compound, space group, system, functional, root-mean-square displacement of Pb along one axis at 298 K by r2SCAN [Å]
orthorhombic Ta₂PbO₆, Pnma, element: Pb, "r²SCAN, harmonic", 0.110